First-principles data

Crystal  Symmetry  Method  Refractive index in PBEsol  Birefringence in PBEsol
Bi4 Cu3 La3  I-43d  PBEsol, on the structure from HSE06, of the electrons alone, at long wavelengths  5.572  0.000
nickel(II) niobate  P2_1/c  PBEsol, on the structure from r2SCAN+U, of the electrons alone, at long wavelengths  2.729  0.172